Compound & Space group & Theory & m_e* [m_0] \\
\hline
orthorhombic MgSiN2 & Pna21 & AM05 & 0.36 \\